Computed values

Within DFT-PBEsol, Ag₄TeSeS₆ (P1, No. 1) is found to have a volume of 21.6 Å3/atom.